Calculated properties

Si(001) 2x1 (rest of the surface covered with Cl), reaction I* + H* → HI(g) (recombinative desorption) at the two atoms of one dimer (Si-I and Si-H), in-plane supercell area of 2.36 nm² by r²SCAN+rVV10 (remark: the saddle may be that of another motion) => TS bond length of the new I-H bond 1.62 Å, TS bond length of the scissile Si-H bond 3.50 Å, TS bond length of the scissile Si-I bond 2.80 Å
gas-phase oxidative addition Mo(CH2CHCH2)Cp(CO) + HCl → MoH(CH2CHCH2)CpCl(CO) by ωB97X-D3(BJ) (remark: a species has a lower, rearranged form; the path may end in a higher isomer of the product) => Cl···H separation in the product after cleavage of this bond 3.97 Å, Mayer bond order (MBO) of the newly formed Mo–H bond in the product 0.86
amorphous In-Ga-Zn oxide (In:Ga:Zn = 2:1:3), O atom (bonded to 2 In and 1 Zn; 3.80 Å from the defect) at interstitial H (charge +1; as a hydroxyl; nearest metals In at 2.5 Å, Zn at 2.6 Å, In at 2.6 Å, Zn at 2.7 Å and Zn at 2.8 Å) by r2SCAN meta-GGA (remark: such values missed their lab check; a learned potential made the glass) => ¹⁷O quadrupole coupling C_Q (eQV_zz/h) 5.72 MHz, electric field gradient asymmetry parameter 0.11
the reaction SiHCl3* → SiCl3* + H* on Si-terminated Mo3Si(110) precovered with 14.8 F per nm², 1.35 nm² cell by rev-vdW-DF2 (remark: not checked against measurements; the surface itself rearranges; the layer rearranges into a lower form than its reference; the layer rearranges into a higher form than its reference, and a lower one may exist; the layer has a lower arrangement that the search missed; may include a further rebuilding of the surface) => reaction energy at infinite separation of the adsorbed species -0.02 eV
reaction IrCp(CO)2* → IrCp(CO)* + CO* on Ir(111) precovered with 5.6 CO per nm², in-plane cell area 1.61 nm² by r²SCAN+rVV10//rev-vdW-DF2 (remark: the same calculation in rev-vdW-DF2 missed its lab check on clean surfaces' barriers; it binds differently on the clean surface) => transition-state energy relative to that on the clean surface, both referenced to the gas phase 0.91 eV
the aqueous equilibrium [Bi(C3H4N2)(H2O)7]³⁺ + C3H4N2 ⇌ [Bi(C3H4N2)2(H2O)6]³⁺ + H2O, ligand, in any protonation state: pyrazole by r²SCAN-D4/SMD//B3LYP-D4 with no outer waters (remark: the same calculation in ωB97M-V/SMD missed its lab check; the method's mean absolute error on like measurements is 10.1 log units) => log K for binding at 25 °C -1.6
hydroxylated h-La2O3(0001) slab carrying 10.0 OH groups per nm², band of the symmetric La-O stretch of OH bonded to Hf and two La (mixed with the antisymmetric La-O stretch of O bonded to Hf and three La; skeletal bend at Hf bonded to two Cl and four O; one mode per cell) at the reacting site after the step O-HfCl3* + H2O → O-HfCl2(OH)* + HCl (earlier: HfCl4 binds at O-H and loses Cl as HCl), in-plane cell area of 1.2 nm² by DFT (PBEsol) (remark: such values missed their lab check in r2SCAN+rVV10; one of several forms of this termination; the product may have lower forms; less sure, as it couples to atoms that were held) => harmonic normal-mode frequency 312 1/cm
a-In–Ga–Zn–O with cation ratio In:Ga:Zn = 1:3:6, metal atom (of those within 4 Å) whose 1s level changes most at an O vacancy (charge +2) by LAK on r²SCAN geometries (remark: such values missed their lab check; a learned potential made the glass; most sites include a lasting rearrangement of the glass) => mean abs(C_Q) of ⁷¹Ga for 7 sites with Ga as that atom 29.8 MHz, min abs(C_Q) of ⁷¹Ga for 7 sites with Ga as that atom 15.9 MHz, maximum magnitude of C_Q(⁷¹Ga) over 7 such Ga sites 66.3 MHz, standard deviation (1σ) of the magnitude of the ⁷¹Ga quadrupolar coupling constant C_Q over 7 sites where that atom is Ga 17.1 MHz
TiN (Fm-3m), K migration by the vacancy mechanism, on Ti's site, paired with a vacancy of Ti by PBEsol on r²SCAN geometries (remark: not checked against measurements) => binding energy of the solute–vacancy pair (positive values mean binding) 0.00 eV
strontium titanium trioxide (Pm-3m), (111) surface plane, cubic perovskite structure, 15.8 Å slab, relaxed in the 1×1 cell, a cut that shares one atomic plane's atoms between the two sides, with O outermost on one side and Sr and O on the other, on the side cut with O outermost, for the Ti atom 1.11 Å below the outermost atom by r2SCAN meta-GGA (remark: in r2SCAN the structure is unstable, or nearly so, even before it's strained; may depend on the slab's thickness) => atomic displacement along the outward surface normal from the bulk-truncated position -0.23 Å, displacement parallel to the surface from the ideal bulk site 0.08 Å, Bader charge 2.12 e, d_min(Ti-O) 1.686 Å
reaction Ti(N(CH3)2)2Cl2* → Ti(N(CH3)2)2Cl* + Cl* on Al-terminated Al3Ti(110) precovered with 17.1 H per nm², in-plane cell area 1.4 nm² by RPBE//rev-vdW-DF2 (remark: the layer rearranges into a higher form than its reference, and a lower one may exist; the barrier may be far too high, as the path may not begin at the reactant's lowest pose; the search may have missed a lower arrangement of the layer; the reactant is unbound in this method, so this means little; the top lies below the separated reactants or products) => transition-state energy relative to the adsorbed reactant -0.09 eV
reaction MoH2Cp2* + H* → MoH2(Cp)* + CpH* on Si-terminated tetragonal MoSi2(112) precovered with 7.3 H per nm², in-plane cell area 1.65 nm² by RPBE//rev-vdW-DF2 (remark: the surface itself rearranges; the path may rise further; only an estimate, as no saddle converged) => ETS − EIS, with the reactants adsorbed separately as the initial state 1.79 eV
Al (Fm-3m), Mn on Al's site at the 1/2⟨110⟩ 60° dislocation, Burgers vector 1/2⟨110⟩, line along ⟨110⟩, glide plane (111), one defect per 8.5 Å of line by DFT (PBEsol) => distance between Mn and its closest neighboring atom in the bulk 2.74 Å, Löwdin charge of Mn in the bulk 0.53 e, Hirshfeld magnetic moment of Mn in the bulk 1.66 μ_B
amorphous indium gallium oxide with an atomic In:Ga ratio of 1:1, In atom (bonded to 5 O; 2.78 Å from the defect) at interstitial H (charge +1; as a hydroxyl; nearest metals Ga at 2.4 Å, Ga at 2.7 Å, In at 2.8 Å, In at 2.8 Å and In at 2.8 Å) by r2SCAN meta-GGA (remark: such values missed their lab check, which had only other elements; a learned potential made the glass) => QCC C_Q for In-115 173 MHz, electric field gradient asymmetry parameter 0.46
H3O⁺-assisted cleavage of the Ti–O bond by HF in water for the Ti(OH)F2-OTi(OH)3 cluster model of TiO2, 3 extra explicit H2O, [etchant] = 1 M (pre-associated), not the lowest path found, metal first coordinates the incoming group by ωB97M-V/C-PCM//B3LYP-D4 (remark: this method missed its lab check; the metal has fewer neighbors than in many solids, so may react far more easily than its film; the metal may hold too few waters; ωB97M-V's barriers on metals are below measured ones; forms with a further bridge, which can be much lower, were left out) => Gibbs free energy of activation ΔG‡ at 25 °C for the greatest climb from the reactants or any previously reached minimum 76.8 kJ/mol
α-cristobalite SiO2(101) surface with 4.9 single silanol groups per nm², band of the bend of OH bonded to Si (mixed with the antisymmetric Al-O stretch of OH bonded to Al; the lower in wavenumber of 2 such; one mode per cell) at the reacting site before the step Al-O-H* + Hf(NMe2)4 → Al-O-Hf(NMe2)3* + HNMe2 (earlier: AlMe3 monomer binds at O-H and loses Me as CH4, then H2O replaces the grafted group's Me with OH, releasing CH4 (twice)), in-plane cell area of 1.6 nm² by rev-vdW-DF2 (remark: not checked against measurements; less sure, as it couples to atoms that were held) => out-of-plane IR intensity per cell 2.5 km/mol